{"formula": "α-GaN", "case": "defect pair of Fe on the Ga site and Zn on the Ga site (Fe_Ga–Zn_Ga), charge 0, spin 2, about C1 symmetry, nucleus: Ga with 4 N at 1.94 to 1.97 Å, 3.2 Å from the atom with the most spin", "xc": "r²SCAN on HSE06 geometries", "remark": "the isotropic part lacks core polarization; in a test radical the isotropic part was over 25% off the all-electron value", "A_iso(⁶⁹Ga) [MHz]": 24.1, "⁶⁹Ga anisotropic hyperfine parameter b (A∥ = a + 2b) [MHz]": 2.05}